Relaxed structures from a DFT study of Fe on In's site in InAl7N8 (Cm)

They can include metastable forms and reference structures, such as a clean host or a free molecule. Learned potentials proposed many of the starting structures, and made any amorphous part.

A periodic cell (Al28FeIn3N32, charge -2, atomic moments summing to 3 μB), relaxed in r2SCAN with forces of up to 0.20 eV/Å left:
64
Lattice="-5.0701 6.3149 5.4776 5.0701 6.3149 -5.4776 -5.1002 6.3149 -5.4806" pbc="T T T"
Al -0.041 11.066 -8.253
N -0.728 9.491 -7.446
Al -2.615 9.48 -7.314
Al -2.508 12.632 -7.298
N -0.592 12.629 -7.264
Al -2.619 15.785 -7.304
Al -5.111 9.36 -5.457
N -3.148 9.48 -5.453
In -0.001 9.472 -5.483
N 2.112 9.453 -5.463
In -5.09 12.617 -5.478
N -2.975 12.633 -5.464
N -2.931 6.311 -5.407
Al -0.087 6.313 -5.443
N 1.855 6.316 -5.448
Al -0.031 12.633 -5.415
N -3.155 15.782 -5.446
Al -5.118 15.869 -5.441
N -0.681 7.795 -4.457
Al 2.589 7.85 -4.535
N -5.733 7.912 -4.48
Al -2.577 7.881 -4.518
N -5.744 10.904 -4.487
Al -2.548 11.05 -4.516
N -0.664 11.156 -4.457
Al -2.539 14.208 -4.506
N -5.738 14.335 -4.49
N -5.716 17.354 -4.508
Al -5.113 7.883 -2.759
N -3.19 4.712 -2.691
Al -0.013 4.75 -2.724
N 1.907 4.766 -2.716
N -3.189 7.917 -2.692
Al -0.016 7.881 -2.723
N 1.9 7.871 -2.708
Al -5.135 11.026 -2.728
N -3.22 11.025 -2.72
Al -0.028 11.089 -2.68
Al -5.131 14.228 -2.73
N -3.214 14.231 -2.711
N -0.714 6.316 -1.958
N -5.803 9.456 -1.952
N -0.817 12.601 -1.971
Al -2.504 3.152 -1.819
N -0.592 3.175 -1.823
Al -2.607 6.313 -1.829
Al -2.505 9.481 -1.825
N -0.585 9.463 -1.818
Al -7.7 12.647 -1.767
N -5.708 12.629 -1.831
Al -2.647 12.623 -1.804
N -3.139 6.313 0.032
In -5.068 9.462 0.013
N -2.952 9.494 0.005
Al -2.516 7.915 0.947
Al -2.467 11.097 0.933
Al -2.522 4.716 0.961
Al -7.644 11.063 0.966
N -5.749 11.148 1.021
N -5.724 7.781 1.056
N -3.144 7.906 2.731
N -3.171 4.74 2.757
Al -5.07 7.831 2.859
Fe -4.869 6.39 5.169

A periodic cell (Al28FeIn3N32, charge -3, net moment 2 μB), relaxed in HSE06:
64
Lattice="-5.0701 6.3149 5.4776 5.0701 6.3149 -5.4776 -5.1002 6.3149 -5.4806" pbc="T T T"
Al -0.049 11.069 -8.247
N -0.722 9.501 -7.421
Al -2.607 9.481 -7.315
Al -2.504 12.63 -7.291
Al -2.607 15.778 -7.316
N -0.588 12.629 -7.244
Al -5.094 9.325 -5.476
N 2.105 9.44 -5.485
In -0.001 9.492 -5.457
In -5.073 12.629 -5.479
N -2.962 12.63 -5.454
Al -5.094 15.934 -5.476
N -2.929 6.315 -5.383
Al -0.125 6.315 -5.45
N 1.82 6.315 -5.44
N -3.127 9.493 -5.448
Al -0.02 12.63 -5.38
N -3.126 15.767 -5.448
N -0.682 7.805 -4.458
Al 2.595 7.845 -4.548
N -5.738 7.913 -4.481
Al -2.581 7.886 -4.519
N -5.718 10.899 -4.521
Al -2.519 11.057 -4.489
Al -2.52 14.202 -4.488
N -5.719 14.36 -4.521
N -5.738 17.346 -4.481
N -0.632 11.161 -4.397
Al -5.119 7.875 -2.769
N -3.196 4.717 -2.696
Al -0.019 4.751 -2.726
N 1.902 4.771 -2.711
N -3.196 7.913 -2.696
Al -0.019 7.879 -2.726
N 1.902 7.859 -2.711
Al -5.161 11.019 -2.741
N -3.251 11.018 -2.721
Al -5.161 14.241 -2.742
N -3.251 14.241 -2.72
Al 0.02 11.131 -2.537
N -0.712 6.315 -1.954
N -0.921 12.63 -1.971
N -5.792 9.444 -1.944
Al -2.513 3.147 -1.834
N -0.607 3.194 -1.829
Al -2.607 6.315 -1.833
N -0.606 9.436 -1.828
Al -2.513 9.483 -1.834
Al -7.765 12.63 -1.773
N -5.719 12.63 -1.842
Al -2.706 12.63 -1.805
N -3.125 6.314 0.025
In -5.07 9.453 0.02
N -2.964 9.504 -0.008
Al -2.493 4.699 0.927
Al -2.494 7.93 0.926
Al -2.476 11.1 0.93
Al -7.651 11.058 0.959
N -5.753 11.139 1.02
N -5.703 7.785 1.081
N -3.108 4.702 2.697
N -3.109 7.928 2.697
Al -5.051 7.813 2.94
Fe -4.828 6.315 5.078

A periodic cell (Al28FeIn3N32, charge -2, net moment 3 μB), relaxed in HSE06 with forces of up to 0.14 eV/Å left:
64
Lattice="-5.0701 6.3149 5.4776 5.0701 6.3149 -5.4776 -5.1002 6.3149 -5.4806" pbc="T T T"
Al -0.046 11.072 -8.257
N -0.722 9.493 -7.443
Al -2.611 9.487 -7.317
Al -2.507 12.633 -7.295
N -0.591 12.632 -7.255
Al -2.619 15.78 -7.304
Al -5.111 9.36 -5.451
N -3.146 9.485 -5.455
In 0.002 9.467 -5.49
N 2.108 9.453 -5.469
In -5.084 12.62 -5.48
N -2.972 12.631 -5.457
N -2.941 6.313 -5.418
Al -0.106 6.313 -5.444
N 1.84 6.316 -5.449
Al -0.028 12.629 -5.408
N -3.152 15.773 -5.446
Al -5.116 15.873 -5.439
N -0.685 7.802 -4.457
N -5.743 7.929 -4.476
Al -2.585 7.877 -4.523
Al 2.586 7.851 -4.538
N -5.738 10.912 -4.491
Al -2.54 11.049 -4.51
N -0.655 11.144 -4.452
Al -2.531 14.206 -4.498
N -5.73 14.335 -4.497
N -5.729 17.337 -4.501
Al -5.118 7.88 -2.765
N -3.193 4.717 -2.693
Al -0.02 4.748 -2.729
N 1.9 4.772 -2.714
N -3.191 7.914 -2.695
Al -0.018 7.876 -2.725
N 1.898 7.867 -2.71
Al -5.131 11.021 -2.729
N -3.215 11.024 -2.714
Al -0.027 11.087 -2.674
Al -5.128 14.233 -2.734
N -3.211 14.227 -2.704
N -0.716 6.313 -1.954
N -0.804 12.598 -1.961
N -5.8 9.454 -1.948
Al -2.503 3.157 -1.824
N -0.59 3.173 -1.82
Al -2.611 6.313 -1.825
Al -2.505 9.475 -1.826
N -0.584 9.458 -1.819
N -5.698 12.63 -1.841
Al -2.633 12.621 -1.799
Al -7.691 12.652 -1.774
N -3.136 6.315 0.038
In -5.066 9.465 0.01
N -2.957 9.496 0.001
Al -2.509 7.919 0.943
Al -2.473 11.098 0.933
Al -2.517 4.714 0.956
Al -7.659 11.067 0.959
N -5.759 11.141 1.018
N -5.715 7.786 1.052
N -3.138 7.913 2.725
N -3.168 4.739 2.754
Al -5.066 7.827 2.861
Fe -4.884 6.395 5.187

A periodic cell (Al28FeIn3N32, charge +1), relaxed in HSE06 with forces of up to 0.11 eV/Å left:
64
Lattice="-5.0701 6.3149 5.4776 5.0701 6.3149 -5.4776 -5.1002 6.3149 -5.4806" pbc="T T T"
Fe -0.04 12.636 -10.944
Al -0.024 11.085 -8.213
N -0.725 9.515 -7.463
Al -2.618 9.496 -7.32
Al -2.528 12.634 -7.302
N -0.601 12.636 -7.273
Al -2.614 15.773 -7.318
N -3.261 6.318 -5.466
Al -0.07 6.318 -5.452
N 1.867 6.32 -5.451
Al -5.098 9.454 -5.477
N -3.163 9.492 -5.46
In -0.023 9.488 -5.48
N 2.105 9.453 -5.46
In -5.102 12.633 -5.472
N -2.989 12.635 -5.469
Al -5.098 15.817 -5.477
N -3.163 15.776 -5.46
Al -0.026 12.636 -5.413
N -5.676 7.809 -4.59
N -5.676 17.462 -4.591
N -0.735 7.784 -4.496
Al -2.62 7.903 -4.527
Al 2.531 7.861 -4.545
N -5.744 10.904 -4.47
Al -2.551 11.068 -4.51
Al -2.551 14.201 -4.508
N -5.746 14.365 -4.473
N -0.664 11.179 -4.413
N -3.196 4.722 -2.706
Al -0.039 4.767 -2.746
N 1.899 4.768 -2.743
Al -5.091 7.869 -2.736
N -3.192 7.917 -2.707
Al -0.037 7.87 -2.748
N 1.9 7.873 -2.741
Al -5.112 11.032 -2.717
N -3.178 11.057 -2.693
Al -0.001 11.061 -2.671
Al -5.114 14.238 -2.719
N -3.181 14.212 -2.692
N -0.715 6.319 -1.954
N -5.791 9.438 -1.985
Al -2.508 3.161 -1.821
N -0.585 3.174 -1.819
Al -2.603 6.319 -1.819
Al -2.505 9.478 -1.822
N -0.581 9.463 -1.82
Al -7.654 12.634 -1.828
N -5.725 12.635 -1.811
Al -2.605 12.635 -1.781
N -0.627 12.634 -1.702
N -3.14 6.319 0.04
In -5.091 9.465 -0.001
N -2.963 9.502 0.017
Al -2.539 11.094 0.932
Al -2.53 4.724 0.959
Al -2.532 7.915 0.958
Al -7.69 11.05 0.952
N -5.805 11.168 0.984
N -5.735 7.776 1.066
N -3.17 4.745 2.77
Al -5.071 7.894 2.808
N -3.17 7.892 2.769

A periodic cell (Al28FeIn3N32, charge +1, net moment 4 μB), relaxed in HSE06:
64
Lattice="-5.0701 6.3149 5.4776 5.0701 6.3149 -5.4776 -5.1002 6.3149 -5.4806" pbc="T T T"
Al -0.021 11.079 -8.186
N -0.728 9.507 -7.456
Al -2.622 9.488 -7.316
Al -2.533 12.635 -7.293
N -0.605 12.635 -7.269
Al -2.623 15.78 -7.317
N -3.168 6.319 -5.48
Al -0.065 6.32 -5.454
N 1.875 6.319 -5.455
Fe 5.062 6.319 -5.469
N -3.169 9.478 -5.456
In -0.017 9.485 -5.479
N 2.106 9.458 -5.461
In -5.105 12.634 -5.472
N -2.998 12.634 -5.463
N -3.169 15.79 -5.456
Al -0.03 12.634 -5.417
N -5.719 7.828 -4.531
N -0.712 7.788 -4.487
Al -2.594 7.892 -4.527
Al 2.504 7.864 -4.536
N -5.747 10.901 -4.472
Al -2.552 11.062 -4.513
Al -2.551 14.207 -4.514
N -5.746 14.369 -4.472
N -5.717 17.441 -4.531
N -0.667 11.172 -4.434
N -3.192 4.724 -2.708
Al -0.035 4.765 -2.74
N 1.895 4.766 -2.728
Al -5.093 7.876 -2.709
N -3.193 7.915 -2.709
Al -0.035 7.875 -2.74
N 1.894 7.872 -2.729
Al -5.107 11.031 -2.718
N -3.182 11.049 -2.701
Al -0.008 11.072 -2.69
Al -5.107 14.238 -2.718
N -3.182 14.22 -2.702
N -0.715 6.32 -1.95
N -5.799 9.448 -1.978
Al -2.508 3.158 -1.822
N -0.585 3.165 -1.821
Al -2.601 6.32 -1.82
Al -2.509 9.481 -1.822
N -0.586 9.474 -1.821
Al -7.635 12.634 -1.829
N -5.706 12.634 -1.821
Al -2.6 12.635 -1.8
N -0.661 12.634 -1.79
Al 0.003 3.141 -0.005
N -3.142 6.32 0.035
In -5.088 9.469 -0.002
N -2.963 9.496 0.018
Al 0.004 9.498 -0.006
Al -2.567 11.09 0.943
Al -2.535 4.728 0.96
N -5.736 7.781 1.043
Al -2.534 7.911 0.961
Al -7.663 11.062 0.95
N -5.781 11.166 0.99
N -3.172 4.749 2.766
Al -5.078 7.881 2.787
N -3.172 7.89 2.766

A periodic cell (Al28FeIn3N32, charge +2, net moment 3 μB), relaxed in HSE06:
64
Lattice="-5.0701 6.3149 5.4776 5.0701 6.3149 -5.4776 -5.1002 6.3149 -5.4806" pbc="T T T"
Fe -0.039 12.631 -10.941
Al -0.011 11.089 -8.181
N -0.721 9.519 -7.466
Al -2.611 9.499 -7.32
Al -2.533 12.635 -7.3
N -0.604 12.635 -7.272
Al -2.614 15.769 -7.321
N -3.305 6.316 -5.458
Al -0.076 6.319 -5.456
N 2.106 9.45 -5.456
Al -5.083 9.48 -5.498
N -3.16 9.492 -5.46
In -0.026 9.491 -5.477
In -5.101 12.634 -5.473
N -2.991 12.634 -5.471
N -3.162 15.775 -5.461
N 1.86 6.318 -5.449
Al -0.022 12.636 -5.406
N -5.663 7.784 -4.626
N -5.644 17.482 -4.613
N -0.742 7.782 -4.5
Al -2.617 7.929 -4.507
Al 2.497 7.858 -4.547
N -5.745 10.899 -4.472
Al -2.551 11.075 -4.508
Al -2.55 14.194 -4.509
N -5.743 14.369 -4.47
N -0.664 11.183 -4.403
N -3.193 4.721 -2.704
Al -0.038 4.773 -2.75
N 1.906 4.767 -2.748
Al -5.084 7.864 -2.712
N -3.197 7.917 -2.704
Al -0.04 7.867 -2.749
N 1.901 7.871 -2.747
Al -5.112 11.029 -2.719
Al 0.011 11.038 -2.676
N -3.177 11.058 -2.691
Al -5.111 14.239 -2.717
N -3.175 14.21 -2.691
N -0.712 6.319 -1.954
N -5.794 9.433 -1.993
Al -7.651 12.632 -1.857
Al -2.508 3.157 -1.817
N -0.584 3.178 -1.823
Al -2.596 6.32 -1.815
Al -2.509 9.481 -1.818
N -0.586 9.463 -1.824
N -5.733 12.634 -1.81
Al -2.642 12.633 -1.777
N -0.624 12.646 -1.66
N -3.139 6.32 0.039
In -5.094 9.465 -0.005
N -2.96 9.505 0.022
Al 0.015 9.472 -0.019
Al -2.567 11.096 0.929
Al -2.53 4.725 0.956
Al -2.528 7.914 0.957
Al -7.683 11.02 0.97
N -5.81 11.171 0.977
N -5.733 7.776 1.071
N -3.17 4.744 2.77
Al -5.055 7.921 2.797
N -3.166 7.894 2.772

A periodic cell (Al28FeIn3N32, charge +3, net moment 2 μB), relaxed in DD-RSH-CAM with forces of up to 0.12 eV/Å left:
64
Lattice="-5.0701 6.3149 5.4776 5.0701 6.3149 -5.4776 -5.1002 6.3149 -5.4806" pbc="T T T"
Al 0.004 11.076 -8.162
N -0.716 9.51 -7.464
Al -2.599 9.498 -7.325
Al -2.521 12.63 -7.296
N -0.589 12.63 -7.27
Al -2.599 15.762 -7.325
N -3.191 6.315 -5.459
Al -0.074 6.315 -5.456
N 1.878 6.315 -5.456
N 2.109 9.445 -5.461
Al -5.059 9.498 -5.512
N -3.147 9.492 -5.463
In -0.021 9.481 -5.482
In -5.09 12.63 -5.476
N -2.982 12.63 -5.468
Al -5.059 15.762 -5.512
N -3.147 15.767 -5.463
N -5.692 7.868 -4.56
N -5.692 17.391 -4.56
N -0.727 7.777 -4.499
Al 2.469 7.863 -4.536
Al -2.592 7.953 -4.492
N -5.74 10.893 -4.476
Al -2.538 11.075 -4.511
Al -2.538 14.184 -4.511
N -5.74 14.367 -4.476
N -0.654 11.177 -4.41
N -3.183 4.713 -2.7
Al -0.033 4.776 -2.748
N 1.904 4.764 -2.736
Al -5.066 7.868 -2.684
N -3.183 7.917 -2.7
Al -0.032 7.854 -2.747
N 1.904 7.865 -2.737
Al -5.104 11.014 -2.726
N -3.177 11.048 -2.701
Al 0.039 10.993 -2.708
Al -5.104 14.245 -2.726
N -3.177 14.212 -2.701
N -0.708 6.315 -1.954
N -5.786 9.435 -1.986
Al -7.62 12.63 -1.896
Al -2.498 3.148 -1.816
N -0.572 3.178 -1.824
Al -2.587 6.315 -1.815
Al -2.498 9.482 -1.816
N -0.572 9.452 -1.824
N -5.711 12.63 -1.818
Al -2.689 12.63 -1.8
N -0.651 12.63 -1.808
N -3.126 6.315 0.039
In -5.091 9.464 -0.004
N -2.961 9.5 0.017
Fe -0.014 12.63 -0.002
Al -5.076 6.315 0.073
Al -2.524 4.717 0.947
Al -2.524 7.913 0.947
Al -2.601 11.082 0.942
Al -7.662 10.991 0.985
N -5.797 11.167 0.979
N -5.724 7.768 1.067
N -3.152 4.737 2.764
N -3.152 7.893 2.764
Al -5.031 7.951 2.769

A periodic cell (Al28FeIn3N32, charge +2, net moment 3 μB), relaxed in DD-RSH-CAM:
64
Lattice="-5.0701 6.3149 5.4776 5.0701 6.3149 -5.4776 -5.1002 6.3149 -5.4806" pbc="T T T"
Al -0.013 11.071 -8.162
N -0.728 9.503 -7.455
Al -2.618 9.489 -7.321
Al -2.53 12.634 -7.295
N -0.602 12.634 -7.272
Al -2.618 15.78 -7.322
Al -0.067 6.319 -5.455
N 1.886 6.32 -5.459
N 2.111 9.446 -5.455
Al -5.077 9.486 -5.5
N -3.162 9.488 -5.457
In -0.023 9.482 -5.479
In -5.102 12.634 -5.474
N -2.997 12.634 -5.47
Al -5.077 15.783 -5.5
N -3.162 15.781 -5.457
N -3.174 6.32 -5.438
Al -0.027 12.634 -5.416
N -0.724 7.779 -4.491
N -5.691 7.869 -4.521
Al -2.595 7.944 -4.489
Al 2.484 7.863 -4.53
N -5.75 10.901 -4.472
Al -2.546 11.075 -4.516
Al -2.546 14.193 -4.516
N -5.75 14.368 -4.472
N -5.691 17.4 -4.521
N -0.666 11.171 -4.442
N -3.19 4.717 -2.693
Al -0.039 4.77 -2.739
N 1.896 4.766 -2.732
Al -5.083 7.883 -2.685
N -3.19 7.922 -2.693
Al -0.039 7.869 -2.739
N 1.896 7.873 -2.732
Al -5.109 11.026 -2.721
N -3.183 11.051 -2.703
Al -0.014 11.063 -2.708
Al -5.11 14.242 -2.721
N -3.184 14.218 -2.702
N -0.715 6.319 -1.952
N -5.798 9.451 -1.978
Al -7.643 12.634 -1.885
Al -2.504 3.15 -1.814
N -0.583 3.168 -1.822
Al -2.596 6.32 -1.811
Al -2.504 9.489 -1.813
N -0.583 9.471 -1.822
N -5.728 12.634 -1.811
Al -2.612 12.634 -1.816
N -0.655 12.635 -1.809
N -3.137 6.319 0.039
In -5.093 9.472 -0.001
N -2.959 9.508 0.023
Fe -0.044 12.634 -0.032
Al -2.586 11.091 0.948
Al -2.536 4.723 0.956
N -5.736 7.783 1.035
Al -2.536 7.916 0.956
Al -7.666 11.01 0.989
N -5.795 11.175 0.987
N -3.177 4.748 2.763
Al -5.084 7.891 2.77
N -3.178 7.891 2.763

A periodic cell (Al28FeIn3N32, charge +1, net moment 4 μB), relaxed in DD-RSH-CAM:
64
Lattice="-5.0701 6.3149 5.4776 5.0701 6.3149 -5.4776 -5.1002 6.3149 -5.4806" pbc="T T T"
Al -0.022 11.058 -8.21
N -0.718 9.492 -7.457
Al -2.607 9.479 -7.328
Al -2.522 12.626 -7.301
N -0.595 12.625 -7.276
Al -2.621 15.778 -7.314
N -3.146 6.335 -5.468
Al -0.052 6.313 -5.455
N 1.895 6.309 -5.456
N 2.111 9.449 -5.463
Al -5.065 9.486 -5.515
N -3.149 9.482 -5.464
In -0.017 9.485 -5.485
In -5.094 12.633 -5.479
N -2.986 12.63 -5.471
Al -5.103 15.808 -5.463
N -3.163 15.785 -5.456
Al -0.023 12.627 -5.419
N -0.688 7.783 -4.485
N -5.72 7.913 -4.511
Al -2.569 7.894 -4.528
Al 2.479 7.859 -4.537
N -5.739 10.892 -4.478
Al -2.539 11.065 -4.515
Al -2.543 14.201 -4.517
N -5.745 14.344 -4.471
N -5.711 17.398 -4.525
N -0.659 11.169 -4.437
N -3.186 4.717 -2.711
Al -0.023 4.763 -2.749
N 1.905 4.757 -2.733
Al -5.069 7.873 -2.681
N -3.178 7.908 -2.709
Al -0.03 7.871 -2.735
N 1.901 7.87 -2.728
Al -5.1 11.024 -2.723
N -3.178 11.04 -2.706
Al -0.008 11.069 -2.693
Al -5.101 14.228 -2.722
N -3.176 14.214 -2.705
N -0.708 6.311 -1.956
N -5.794 9.443 -1.98
Al -2.502 3.153 -1.828
N -0.578 3.164 -1.831
Al -2.593 6.306 -1.822
Al -2.496 9.476 -1.82
N -0.577 9.468 -1.816
Al -7.626 12.634 -1.827
N -5.7 12.624 -1.82
Al -2.593 12.628 -1.81
N -0.665 12.639 -1.813
N -3.133 6.308 0.033
In -5.083 9.47 0.003
N -2.962 9.484 0.012
Fe 0.008 12.615 -0.012
Al -7.658 11.06 0.95
Al -2.528 11.068 0.941
Al -2.529 4.717 0.96
N -5.731 7.777 1.033
Al -2.529 7.903 0.956
N -5.776 11.169 0.988
N -3.166 4.747 2.766
Al -5.078 7.873 2.775
N -3.169 7.883 2.761

A periodic cell (Al28FeIn3N32, net moment 5 μB), relaxed in DD-RSH-CAM:
64
Lattice="-5.0701 6.3149 5.4776 5.0701 6.3149 -5.4776 -5.1002 6.3149 -5.4806" pbc="T T T"
Al -0.032 11.053 -8.223
N -0.722 9.487 -7.449
Al -2.615 9.48 -7.316
Al -2.514 12.63 -7.306
N -0.592 12.63 -7.285
Al -2.616 15.78 -7.315
Fe -5.099 6.315 -5.475
N -3.12 6.313 -5.476
N 1.901 6.315 -5.452
N -3.161 9.478 -5.459
In -0.009 9.475 -5.481
N 2.109 9.462 -5.467
In -5.092 12.63 -5.481
N -2.978 12.628 -5.473
Al -5.112 15.815 -5.45
N -3.159 15.779 -5.456
Al -0.046 6.313 -5.445
Al -5.113 9.445 -5.449
Al -0.028 12.63 -5.426
N -0.698 7.78 -4.48
N -5.711 7.903 -4.529
Al -2.586 7.88 -4.536
Al 2.557 7.878 -4.536
N -5.745 10.922 -4.472
Al -2.544 11.055 -4.519
Al -2.545 14.201 -4.518
N -5.745 14.338 -4.475
N -5.709 17.356 -4.528
N -0.662 11.165 -4.444
N -3.188 4.718 -2.713
Al -0.024 4.757 -2.736
N 1.904 4.759 -2.728
Al -5.102 7.892 -2.747
N -3.188 7.91 -2.713
Al -0.025 7.874 -2.739
N 1.903 7.872 -2.727
Al -5.107 11.031 -2.724
N -3.18 11.044 -2.706
Al -0.015 11.078 -2.692
Al -5.105 14.228 -2.727
N -3.179 14.218 -2.705
N -0.712 6.315 -1.96
N -5.794 9.456 -1.972
Al -2.499 3.159 -1.824
N -0.578 3.162 -1.818
Al -2.603 6.314 -1.827
Al -2.501 9.472 -1.828
N -0.58 9.467 -1.818
Al -7.62 12.628 -1.816
N -5.689 12.631 -1.816
Al -2.581 12.63 -1.806
N -0.668 12.631 -1.834
N -3.14 6.316 0.032
In -5.076 9.47 -0.006
N -2.958 9.485 0.008
Al -7.653 11.063 0.943
Al -2.511 11.068 0.941
Al -2.526 4.725 0.957
N -5.732 7.78 1.033
Al -2.526 7.907 0.957
N -5.765 11.162 0.999
N -3.17 4.748 2.764
Al -5.083 7.867 2.784
N -3.168 7.881 2.765

A periodic cell (Al28FeIn3N32, charge -1, net moment 4 μB), relaxed in DD-RSH-CAM with forces of up to 0.16 eV/Å left:
64
Lattice="-5.0701 6.3149 5.4776 5.0701 6.3149 -5.4776 -5.1002 6.3149 -5.4806" pbc="T T T"
Al -0.038 11.045 -8.233
N -0.728 9.477 -7.437
Al -2.619 9.475 -7.309
Al -2.513 12.63 -7.306
N -0.595 12.63 -7.287
Al -2.62 15.784 -7.31
N -3.01 6.308 -5.465
N 1.895 6.314 -5.451
N -3.16 9.48 -5.454
In -0.005 9.471 -5.48
N 2.106 9.468 -5.471
In -5.089 12.63 -5.488
N -2.979 12.629 -5.47
N -3.16 15.776 -5.454
Al -0.055 6.315 -5.441
Al -5.122 9.441 -5.438
Al -0.035 12.63 -5.433
Al -5.121 15.819 -5.439
N -0.684 7.788 -4.469
Al -2.58 7.865 -4.538
Al 2.575 7.878 -4.536
N -5.736 7.975 -4.496
N -5.748 10.94 -4.475
Al -2.54 11.052 -4.519
N -0.66 11.16 -4.457
Al -2.539 14.206 -4.52
N -5.746 14.32 -4.474
N -5.725 17.286 -4.49
Al -5.112 7.899 -2.763
N -3.185 4.717 -2.709
Al -0.018 4.753 -2.733
N 1.904 4.757 -2.719
N -3.188 7.912 -2.71
Al -0.021 7.878 -2.733
N 1.901 7.872 -2.718
Al -5.109 11.032 -2.726
N -3.189 11.034 -2.713
Al -0.028 11.096 -2.69
Al -5.108 14.227 -2.725
N -3.188 14.225 -2.713
N -0.715 6.315 -1.961
N -5.799 9.466 -1.962
N -0.716 12.636 -1.919
Al -2.5 3.159 -1.825
N -0.58 3.165 -1.82
Al -2.609 6.315 -1.832
Al -2.501 9.47 -1.826
N -0.581 9.467 -1.82
Al -7.623 12.627 -1.796
N -5.682 12.629 -1.823
Al -2.58 12.63 -1.811
N -3.145 6.315 0.03
In -5.072 9.474 -0.006
N -2.961 9.478 0.007
Fe -10.15 12.629 -0.017
Al -7.644 11.071 0.941
Al -2.487 11.068 0.94
Al -2.528 4.728 0.958
N -5.729 7.787 1.018
Al -2.526 7.902 0.958
N -5.75 11.155 1.009
N -3.173 4.749 2.762
Al -5.095 7.855 2.783
N -3.171 7.88 2.763

A periodic cell (Al28FeIn3N32, charge -2, net moment 3 μB), relaxed in DD-RSH-CAM:
64
Lattice="-5.0701 6.3149 5.4776 5.0701 6.3149 -5.4776 -5.1002 6.3149 -5.4806" pbc="T T T"
Al -0.045 11.068 -8.264
N -0.721 9.489 -7.461
Al -2.611 9.475 -7.318
Al -2.512 12.632 -7.294
N -0.597 12.628 -7.259
Al -2.616 15.784 -7.293
N -2.968 6.306 -5.453
N 1.869 6.315 -5.45
N -3.118 9.492 -5.453
In -0.016 9.472 -5.498
N 2.091 9.461 -5.467
In -5.089 12.598 -5.48
N -2.977 12.634 -5.459
Al -0.075 6.312 -5.447
Al -0.03 12.638 -5.402
Al -5.119 15.846 -5.44
N -3.154 15.779 -5.443
N -0.677 7.793 -4.466
Al -2.572 7.873 -4.543
Al 2.56 7.869 -4.524
N -5.738 10.887 -4.495
Al -2.539 11.054 -4.516
N -0.656 11.151 -4.463
Al -2.524 14.205 -4.497
N -5.728 14.322 -4.499
N -5.712 17.34 -4.525
N -5.779 7.953 -4.422
N -3.201 4.727 -2.711
Al -0.026 4.767 -2.737
N 1.907 4.765 -2.722
Al -5.12 7.894 -2.732
N -3.189 7.911 -2.71
Al -0.022 7.88 -2.727
N 1.89 7.874 -2.7
Al -5.124 11.009 -2.739
N -3.216 11.021 -2.72
Al -0.036 11.074 -2.698
Al -5.117 14.228 -2.742
N -3.203 14.226 -2.707
N -0.716 6.326 -1.956
N -0.792 12.559 -1.952
N -5.797 9.463 -1.925
Al -2.517 3.171 -1.826
N -0.629 3.222 -1.849
Al -2.61 6.313 -1.833
Al -2.505 9.475 -1.832
N -0.585 9.458 -1.825
Al -7.634 12.649 -1.793
N -5.685 12.626 -1.838
Al -2.619 12.613 -1.811
Al 0.002 2.996 -0.017
N -3.136 6.307 0.028
In -5.067 9.458 0.035
N -2.953 9.485 0
Al -2.507 7.906 0.94
Al -7.649 11.075 0.949
Al -2.467 11.087 0.925
Al -2.514 4.711 0.959
N -5.752 11.158 1.007
N -5.712 7.781 1.079
N -3.12 7.89 2.726
N -3.173 4.748 2.77
Al -5.06 7.838 2.932
Fe -4.983 6.473 5.302

A periodic cell (Al28FeIn3N32, charge -3, net moment 2 μB), relaxed in DD-RSH-CAM:
64
Lattice="-5.0701 6.3149 5.4776 5.0701 6.3149 -5.4776 -5.1002 6.3149 -5.4806" pbc="T T T"
Al -0.054 11.069 -8.241
N -0.723 9.497 -7.425
Al -2.609 9.473 -7.31
Al -2.506 12.63 -7.282
Al -2.609 15.787 -7.309
N -0.591 12.631 -7.239
Al -0.115 6.316 -5.452
Al -5.083 9.294 -5.497
N 2.103 9.442 -5.486
In -0.004 9.494 -5.457
In -5.082 12.629 -5.477
N -2.902 6.315 -5.393
N 1.828 6.314 -5.443
N -3.107 9.492 -5.442
N -2.966 12.63 -5.447
Al -0.017 12.628 -5.373
N -3.109 15.767 -5.441
N -0.67 7.802 -4.463
Al 2.577 7.85 -4.54
N -5.759 7.906 -4.468
Al -2.566 7.882 -4.52
N -5.717 10.884 -4.529
Al -2.518 11.057 -4.486
Al -2.516 14.203 -4.487
N -5.715 14.375 -4.528
N -5.758 17.354 -4.467
N -0.634 11.161 -4.399
Al -5.124 7.876 -2.765
Al -5.152 11.011 -2.754
Al -5.151 14.248 -2.753
N -3.203 4.721 -2.702
Al -0.025 4.754 -2.73
N 1.896 4.768 -2.701
N -3.203 7.908 -2.701
Al -0.024 7.876 -2.73
N 1.897 7.863 -2.701
N -3.247 11.019 -2.717
N -3.246 14.241 -2.719
Al 0.01 11.116 -2.547
N -0.711 6.315 -1.959
N -0.907 12.63 -1.991
N -5.793 9.447 -1.948
N -5.706 12.629 -1.851
Al -2.519 3.155 -1.836
N -0.624 3.205 -1.848
Al -2.606 6.314 -1.836
N -0.625 9.425 -1.848
Al -2.519 9.475 -1.836
Al -7.718 12.629 -1.77
Al -2.694 12.63 -1.811
N -3.12 6.316 0.02
In -5.076 9.451 0.021
N -2.969 9.502 -0.007
Al 0.016 9.65 -0.016
Al -2.491 4.699 0.924
Al -2.49 7.932 0.926
Al -2.492 11.094 0.938
Al -7.635 11.062 0.956
N -5.74 11.144 1.014
N -5.702 7.782 1.078
N -3.107 4.721 2.703
N -3.106 7.908 2.704
Al -5.059 7.829 2.93
Fe -4.903 6.315 5.182
